Crystal  Symmetry  System  Method  Remark  Result
YCuP  #187  (11-20) facet, 5.8 Å film  DFT (PBEsol)  -  calculated band-gap energy 0.00 eV
BaSr<sub>3</sub>Sb<sub>4</sub>H<sub>4</sub>  #1  -  DFT (PBEsol)  -  avg. distance from Sr to its 2 NNs 2.957 Å
FrMnBr3  P63/mmc  (10-10) surface, 13.2 Å film  DFT (PBEsol)  not the ground state  calculated band-gap energy 0.98 eV
Y<sub>8</sub>As<sub>3</sub>PS<sub>3</sub>  #166  point defect H<sub>i</sub><sup>×</sup>, 30-atom cell  MVS  -  DOS near E<sub>F</sub> (about ±0.4 eV) 0.330 states/eV per atom
Fe2Pt2PdNi2  C2/m  (001) surface, 11.7 Å film  rMS-RPBEl  -  electron work function 4.16 eV
LaMnAl<sub>3</sub>  #221  -  DFT (r2SCAN)  -  Hill-averaged Poisson ratio 0.225; polycrystalline P-wave velocity 6.074 km/s; shear sound speed (polycrystalline) 3.618 km/s; Debye temperature (elastic) 442.7 K
Ni3Sb2As2  P21/c  -  DFT (r2SCAN)  -  heat of formation -0.21 eV atom⁻¹
OsSbS  P21/c  -  hybrid DFT (HSE06)  -  V/N 18.3 Å^3/atom
Au2AgTe4  C2/c  neutral Au-on-Ag antisite, 28-atom cell  DFT (r2SCAN)  -  average outward relaxation of the first-neighbor shell around the defect -0.090 Å; greatest distance moved by any host atom 0.092 Å
Fe<sub>2</sub>Mo  #194  (10-10) facet, 4.0 Å film  DFT (r2SCAN)  -  DOS near E<sub>F</sub> (about ±0.2 eV) 0.804 states/eV per atom; spin polarisation near the Fermi level -31.62 %; maximum local spin moment 3.189 Bohr magnetons
ZrCu<sub>2</sub>Ga  #194  point defect Hf<sub>Zr</sub>, 1 in 8  BEEF-vdW  -  DOS near E<sub>F</sub> (about ±0.4 eV) 0.448 states/eV per atom
TaCo2Te3  P21/m  -  PBEsol+DMFT  -  largest long-lived d-shell local moment in the paramagnetic state 0.988 Bohr magnetons; largest instantaneous d-shell moment m<sub>inst</sub> 1.625 Bohr magnetons; quasi-particle mass in units of the bare band mass 2.071
Rh<sub>4</sub>NiIn<sub>5</sub>  #123  (1 0 1) facet, 9.2 Å film  DFT (r2SCAN)  -  surface energy 1.82 J/m²
delafossite PdCoO<sub>2</sub>  -  (11-20) facet, 8.4 Å film  BEEF-vdW  doubtful: it includes the strain energy of another functional's geometry  surface energy 1.39 J/m²
HfV<sub>3</sub>Al<sub>2</sub>C<sub>2</sub>  #156  point defect Va<sub>C</sub><sup>×</sup> (next to 3 Hf and 3 V), 32-atom cell  hybrid DFT (HSE06)  -  DOS near E<sub>F</sub> (about ±0.4 eV) 0.447 states/eV per atom
Fe<sub>4</sub>Al<sub>3</sub>  #139  (1 0 1) facet, 8.7 Å film  DFT (PBEsol)  -  DOS near E<sub>F</sub> (about ±0.2 eV) 0.734 states/eV per atom; spin polarisation near the Fermi level -21.22 %; maximum local spin moment 2.582 Bohr magnetons